First-principles data

At the hybrid DFT (HSE06) level, a two-dimensional (2D) nanosheet of tin dioxide (SnO<sub>2</sub>) shows an electron affinity (EA) of 5.14 eV.
According to hybrid DFT (HSE06), ordered Cu₂GeSe₀.₅S₀.₅Te₂ (space group #8) has a density of states N(E) averaged over approximately E<sub>F</sub> ± 0.4 eV of 0.190 states/eV per atom.